| compound | case | method | remark | log10(k_reverse [s⁻¹]) at 125 °C, incl. ZPE | log10(k_reverse [s⁻¹]) at 400 °C, incl. ZPE |
|---|---|---|---|---|---|
| O vacancy near the interface of HfO2/SiO2 on the (110) surface of Si | 0.5 Å into the amorphous SiO2 from interface 1, the upper (110) face of Si against SiO2, total charge +1, reaction: among the atoms of Si-H-Si, a step that breaks Si-H and forms Si-Si and O-H | HISS + transition-state theory with a kT/h prefactor | one path at one site in one model; a more direct path may be much lower; more than one step, with one saddle converged; the products have a lower arrangement; not checked against measurements | -3.0 | 3.7 |